[r2SCAN+rVV10] Cu/Ir(111) (single adatom, 1.5% biaxial compression): nearest Ir neighbor distance in the transition-state geometry of the most favorable hop = 2.42 angstrom, vertical distance above the clean surface's outermost atom at the saddle of the minimum-barrier hop = 2.00 angstrom, q_Bader at the saddle point of the easiest hop = 0.31 e, unsigned Hirshfeld spin moment of the adatom in the transition state for the easiest hop = 0.00 Bohr magnetons